Simulation summary

Compound & Space group & System & Theory & Result & experiment \\
\hline
CaSnO3 & R-3 & Si substituting for Sn, 1 in 8 & r2SCAN & lattice constant a 5.433 Å; lattice constant c 15.28 Å; mean distance from the doped site to its 6 nearest neighbours 1.845 Å; change in volume per atom -2.635 % & - \\
PdSe & P63/mmc & - & r2SCAN & lattice constant a 3.835 Å; lattice constant c 5.782 Å; density 8.360 g/cm³; mean distance to the nearest neighbour 2.644 Å; mean distance from Pd to its 8 nearest neighbours 2.706 Å & PdSe (P42/m): density 7.8 g/cm³ \\
Rh6Sn6SbS5 & P1 & close pair & r2SCAN & lattice constant a 8.909 Å; lattice constant b 8.904 Å; lattice constant c 9.460 Å; shortest distance between the two Sb atoms 3.478 Å & - \\
TiTa2Mo6 & P-31m & Mn_Mo, on 1 of 18 sublattice sites & r2SCAN & lattice constant a 7.690 Å; lattice constant c 2.802 Å; mean distance from the doped site to its 8 nearest neighbours 2.708 Å; change in volume per atom -1.037 % & - \\
Sr2Ti2AsSbOF2 & I4mm & Cl_O, on 1 of 4 sublattice sites & r2SCAN & lattice constant a 4.182 Å; lattice constant c 19.82 Å; mean distance from the doped site to its 4 nearest neighbours 2.365 Å; change in volume per atom 3.311 % & - \\
Ba4Sn3O10 & I4/mmm & Pb substituting for Sn (site 2 of 2), 1 in 6 & r2SCAN & lattice constant a 4.171 Å; lattice constant c 29.90 Å; mean distance from the doped site to its 6 nearest neighbours 2.143 Å; change in volume per atom 1.604 % & - \\
titanium dioxide-II & Pbcn & Ag_Ti, on 1 of 8 sublattice sites & r2SCAN & lattice constant a 4.562 Å; lattice constant b 5.565 Å; lattice constant c 4.929 Å; mean distance from the doped site to its 6 nearest neighbours 2.065 Å; change in volume per atom 2.036 % & - \\
lutetium fluoride & Pm-3m & Cl_F, on 1 of 24 sublattice sites & r2SCAN & lattice constant a 4.224 Å; mean distance from the doped site to its 2 nearest neighbours 2.582 Å; change in volume per atom -2.925 % & - \\
LiAgPb2Cl6 & R3 & - & HSE06 & lattice constant a 7.120 Å; lattice constant c 18.64 Å & - \\
K2PtTe2 & C2/m & - & r2SCAN & lattice constant a 8.885 Å; lattice constant b 10.31 Å; lattice constant c 3.988 Å & - \\
Ba3Au4 & R-3 & Pt_Au (site 1 of 3), on 1 of 16 sublattice sites & r2SCAN & lattice constant a 14.99 Å; lattice constant c 6.587 Å; mean distance from the doped site to its 8 nearest neighbours 3.239 Å; change in volume per atom -0.585 % & - \\
hexagonal Ti3Sn & - & Cu_Sn, on 1 of 6 sublattice sites & r2SCAN & lattice constant a 5.841 Å; lattice constant c 4.732 Å; mean distance from the doped site to its 12 nearest neighbours 2.862 Å; change in volume per atom -1.978 % & - \\